AgZn5 (P4/mmm) by LAK (remark: doubtful: it includes the strain energy of another functional's geometry) -> energy relative to the P-62m structure 38.80 meV/atom
CaAs (P6₃/mmc, hexagonal), B4-type starting model by PET-MAD-S 1.6 (machine-learned potential) -> energy relative to the P-62m structure 505.5 meV/atom
KS (P6₃/mmc, hexagonal), B4-type starting model by rSCAN (remark: doubtful: it includes the strain energy of another functional's geometry) -> energy relative to the P-62m structure 775.0 meV/atom
CoNiAs (F-43m) by TPSS (remark: doubtful: it includes the strain energy of another functional's geometry) -> energy relative to the P-62m structure 60.47 meV/atom
ScAuSn (P-6m2, hexagonal) by HSEsol (remark: doubtful: it includes the strain energy of another functional's geometry) -> energy relative to the P-62m structure 9.78 meV/atom